Calculated properties

C8H10Sb2 [#14] / TASK (remark: doubtful: the gap is so narrow that the bands may be inverted) / electron effective mass m* 0.79 m₀
Cs2SiS3 [C2/m] / r²SCAN / electron effective mass m* 1.56 m₀